Simulation summary

[transition-state theory on HSE06-D3(BJ)//r²SCAN+rVV10] α-cristobalite SiO2(101) with 4.9 single silanols per nm², reaction O-AlMe2* + H2O2 → O-AlMe(OOH)* + CH4 (co-reactant's ligand exchange; following O-H* + AlMe3 → O-AlMe2* + CH4; the grafted Al is bonded to one O and one OH of the surface), 1.63 nm² cell (remark: r2SCAN+rVV10 missed its lab check on barriers): log10 reaction rate (s⁻¹ per free site, from the gas, 1 Torr, 100 °C) = 1.9, log10 reaction rate (s⁻¹ per free site, from the gas, 1 Torr, 200 °C) = 1.8, log10 reaction rate (s⁻¹ per free site, from the gas, 1 Torr, 300 °C) = 1.8, log10 reaction rate (s⁻¹ per free site, from the gas, 1 Torr, 400 °C) = 1.8, log10 surface reaction rate constant (s⁻¹, from the adsorbed state, 100 °C) = 2.7, log10 surface reaction rate constant (s⁻¹, from the adsorbed state, 200 °C) = 4.8